Q: What does BEEF-vdW give for the (010) surface plane of AgCu$_5$ (Cmmm) (10.9 Å film) (remark: doubtful: it includes the strain energy of another functional's geometry)?
A: The specific surface energy is 1.41 J m-2.

Q: What does DFT-PBEsol give for the (10-11) surface plane of Fe$_3$Ge$_2$ (R-3m) (16.7 Å film)?
A: The specific surface energy is 1.72 J m-2.

Task: estimate the hybrid DFT (HSE06) result for the (110) surface plane of AuAgIn (I4mm) (15.2 Å film) (remark: doubtful: it includes the strain energy of another functional's geometry).
Answer: specific surface energy 0.43 J m-2

Task: estimate the SevenNet-l3i5 (machine-learned potential) result for the (10-11) surface plane of BaGa$_2$Ge$_2$ (P-3m1) (10.0 Å film).
Answer: specific surface energy 0.34 J m-2

Task: estimate the DFT-PBEsol result for the (101) surface plane of U$_2$O$_2$Te (I4/mmm) (3.7 Å film).
Answer: specific surface energy 1.09 J m-2

Q: What does DFT-PBEsol give for the (110) surface of La5PtZn4 (P4/mmm) (10.5 Å film)?
A: The specific surface energy is 0.87 J m-2.

Q: What does hybrid DFT (HSE06) give for the (010) surface of Sr4SSe3 (P2/c) (8.7 Å film)?
A: The specific surface energy is 0.74 J m-2.

Task: estimate the DFT (r2SCAN) result for the (001) surface plane of WRu$_{12}$ (Im-3) (3.6 Å film).
Answer: specific surface energy 2.77 J m-2

Task: estimate the r²SCAN+rVV10 result for the (111) surface plane of Pd (palladium) (Fm-3m) (4.5 Å film) (remark: doubtful: it includes the strain energy of another functional's geometry).
Answer: specific surface energy 1.84 J m-2
In the lab, Pd (fcc, Fm-3m) shows a mean surface energy of 2.1 J/m².

Q: What does HISS give for the (100) surface plane of Pt$_2$Pd$_2$Ni$_5$ (C2/m) (5.2 Å film) (remark: doubtful: it includes the strain energy of another functional's geometry)?
A: The specific surface energy is 1.65 J m-2.

Q: What does DFT (r2SCAN) give for the (100) surface plane of BiSO (I4/mmm) (3.9 Å film)?
A: The specific surface energy is 0.38 J m-2.

Task: estimate the EAM (force field) result for the (11-20) surface plane of CoPt$_2$Ni (R-3m) (12.0 Å film).
Answer: specific surface energy 2.63 J m-2

Q: What does DFT (r2SCAN) give for the (010) surface of TiSi (Cmmm) (8.3 Å film)?
A: The specific surface energy is 1.20 J m-2.

Q: What does DFT-PBEsol give for the (001) surface plane of DyAgTe$_2$ (P-42$_1$m) (4.7 Å film)?
A: The specific surface energy is 0.31 J m-2.

Q: What does HSEsol give for the (111) surface plane of fluorite neptunia (12.3 Å film) (remark: doubtful: it includes the strain energy of another functional's geometry)?
A: The specific surface energy is 0.96 J m-2.

Task: estimate the hybrid DFT (HSE06) result for the (101) surface of Y3Ru2Ni (P4/mmm) (9.6 Å film) (remark: doubtful: it includes the strain energy of another functional's geometry).
Answer: specific surface energy 1.84 J m-2